1. orthorhombic Li4CuNBrCl (Imm2, #44), under biaxial strain of +0.5% in the (010) plane: r2SCAN meta-GGA longest Li–X distance (X = first-shell neighbor) 1.994 Å, out-of-plane strain normal to (010) -0.327 %
2. tetragonal LaZnSi3 (I-4m2, #119): HSE06 hybrid DFT heat of formation -0.24 eV atom⁻¹